{"compound": "BaPdSb", "space_group": "P6̄m2, hexagonal", "method": "r²SCAN+rVV10", "density of states at the Fermi level [per eV per atom]": 0.55}
{"compound": "CrNb₂Se₂S₄", "space_group": "Pm, monoclinic", "method": "r²SCAN+rVV10", "density of states at the Fermi level [per eV per atom]": 0.26}